Simulation summary

4H-SiC(0001) surface with one OH group bonded to each topmost Si, aniline adsorbed, 0.98 nm² cell by rev-vdW-DF2//r²SCAN+rVV10 (remark: not checked against measurements; on the hexagonally stacked one of this polytype's two terraces) -> molecular adsorption energy (negative if bound) -0.55 eV
reaction 3 Ir(acac)(CO)2(g) + SiHCl3(g) + H2(g) → Ir3Si(s) + 3 CH3C(O)CHCCH2(g) + 3/2 CO2(g) + 9/2 CO(g) + 3 HCl(g) + 3/2 H2O(g), acac: acetylacetonate by rev-vdW-DF2 (remark: this method missed its lab check, putting depositions too far uphill) -> electronic reaction energy 8.75 eV, reaction free energy with each gas at 1 bar (200 °C) 1.75 eV, reaction free energy with each gas at 1 bar (300 °C) 0.43 eV, reaction free energy with each gas at 1 bar (400 °C) -0.88 eV